When TaNbN (space group Cm) (+1.6% biaxial strain in the (001) plane) is calculated with MACE-MPA-0 (machine-learned potential), the strain-induced change in total energy is 7.873 meV per atom and the direction-averaged in-plane stress σip (positive for tension) is 5.748 GPa.